crystal  space group  theory  K/μ  longitudinal wave speed c<sub>L</sub> [km/s]  transverse acoustic velocity [km/s]  mean acoustic wave velocity [km/s]  characteristic Debye temperature Θ [K]  glass limit of κ<sub>lat</sub> [W m⁻¹ K⁻¹]
MgMn<sub>2</sub>O<sub>4</sub>  Imma, No. 74  r2SCAN+U  2.54  7.47  3.80  4.26  576  1.7